DFT results

monoclinic Cs3GeSe3 (#12) | r²SCAN | crystal density: 4.25 g cm⁻³ | energy relative to the most stable decomposition products: -13 meV per atom | E_coh per atom: 3.12 eV/atom
rock-salt BaO (Fm-3m) | a calculation of effective masses (r2SCAN on HSE06's structure, without spin-orbit coupling) | energy of the lowest opposite-spin conduction state above the conduction band minimum: 0.00 eV | energy separation to the next conduction band at the CBM: 4.28 eV | minimum energy spacing between the highest and second-highest valence bands near the band edge: 0.15 eV | hole effective mass in the lightest direction: 1.03 mₑ | largest principal effective mass of holes: 1.03 mₑ | absolute VBM offset between spin channels: 0.00 eV
MgNiMn3O8 (P63mc) | r2SCAN+U | total magnetic moment per atom: 0.00 Bohr magnetons per atom
orthorhombic CaHoCd4 (#71) | r²SCAN | mean atomic volume: 24.7 Å³/atom
Mn5Fe (Cmmm) | r²SCAN | mean atomic volume: 13.6 Å³/atom
monoclinic YSc3O6 (#11), N interstitial defect (N_i) | r2SCAN, against HSE06's band edges | donor level below the CBM: 2.08 eV | acceptor charge transition level referenced to the VBM: 2.19 eV | depth of the defect's deepest level from the nearer band edge: 2.08 eV
AgGa5Te8 (P-42m) | r2SCAN+rVV10 | static permittivity ε_s in the screened Coulomb potential of a point charge: 12.7
orthorhombic SmIrIn2 (#63) | r²SCAN | E_form: -0.68 eV/atom
rhombohedral Ag3Sb4Te8 (#166) | r2SCAN+rVV10 | total magnetic moment per atom: 0.00 Bohr magnetons per atom
α-NaFeO2-type SrHfN2 | HSE06 | calculated electronic band gap: 1.18 eV
orthorhombic Sc3SbTe2 (#71), (0 0 1) slab | r²SCAN (remark: on (001), next to Sc) | r2SCAN activation energy for dissociation of adsorbed H2: 0.06 eV | r2SCAN transition-state energy for H2 dissociation: -0.22 eV | r2SCAN energy of H2 fragments coadsorbed on neighboring sites: -1.06 eV
tetragonal BaMgO2 (#123) | r²SCAN | modulus of elasticity in shear: 51 GPa | modulus of elasticity: 129 GPa
orthorhombic Cu2CdSnSe2S2 (#42) | r²SCAN | mean atomic volume: 22.8 Å³/atom
hexagonal La3MnGaS7 (#173) | HSE06 | calculated electronic band gap: 3.04 eV
tetragonal BaAgSF (#129), (1 0 2) slab | r²SCAN | surface energy: 0.45 J m-2
monoclinic RbCuPdS5 (#11) | r2SCAN+rVV10 | mean atomic volume: 21.6 Å³/atom
tetragonal NbAs (#109) | RPBE | energy of oxygen adsorption with the revised Perdew–Burke–Ernzerhof (RPBE) functional: -1.724 eV
tetragonal Sr5O4 (#87) | r²SCAN | crystal density: 4.60 g cm⁻³ | energy relative to the most stable decomposition products: 93 meV per atom | E_coh per atom: 4.80 eV/atom
cubic CaY2O4 (#227) | r²SCAN | total magnetic moment per atom: 0.00 Bohr magnetons per atom
tetragonal CdSnSb2 (#122), Cu interstitial defect (Cu_i) | a hydrogen-like model (on r2SCAN+rVV10's band mass) (remark: a hydrogen-like estimate) | donor level below the CBM: 0.00 eV | depth of the defect's deepest level from the nearer band edge: 0.00 eV
wurtzite ZnSe | DD-r2SCANH with spin-orbit coupling | calculated electronic band gap: 2.75 eV [experimental value: band gap 2.8 eV (wurtzite)]
monoclinic NdIO5 (#15) | r²SCAN (remark: 4f moments left out) | total magnetic moment per atom: 0.00 Bohr magnetons per atom
post-perovskite Fe2O3 (Cmcm), (023) surface | r2SCAN+U+rVV10 (remark: may be polar) | surface energy: 1.42 J m-2 [experimental value: Fe2O3 (haematite, R-3c): mean surface energy 1.357 J/m² (surface free energy in vacuo)]
DyNi4Al (Cmmm) | r²SCAN | E_form: -0.51 eV/atom
Cu3VSe4 (P-43m), (100) surface | r²SCAN | surface energy: 0.49 J m-2
CuP2 (P21/c) | r²SCAN | modulus of elasticity in shear: 59 GPa | modulus of elasticity: 147 GPa
tetragonal ordered AgIn0.5Ga0.5Te2 (#82), neutral Ag vacancy defect (Vac_Ag), Ag-rich regime | r2SCAN+rVV10 | ΔE_f: 0.38 eV
tetragonal BaHfN2 (#129) | r2SCAN, averaged at 300 K, over all directions | avg. m_h*: 0.84 mₑ
MnB12S11O54 (P1) | r2SCAN+rVV10 (remark: the magnetic order is undecided) | total magnetic moment per atom: 0.01 Bohr magnetons per atom
Nb36Ga17SiC18 (P-6m2) | r²SCAN | crystal density: 7.64 g cm⁻³ | energy relative to the most stable decomposition products: 7 meV per atom | E_coh per atom: 6.46 eV/atom | Fermi-level density of states: 0.39 per eV per atom
tetragonal Y2CoAl8 (#123), neutral Al vacancy defect (Vac_Al) | r2SCAN with the RPA's correction | RPA-corrected aluminum vacancy formation energy: 1.48 eV
tetragonal Sr2CuTeO6 (#87) | r2SCAN+U | total magnetic moment per atom: 0.00 Bohr magnetons per atom